1. InAl2F9 (P321): DFT-r2SCAN largest ωLO among the polar modes 759 cm^-1
2. double perovskite Ba2LuNbO6: DFT-r2SCAN (remark: has imaginary modes) largest ωLO among the polar modes 698 cm^-1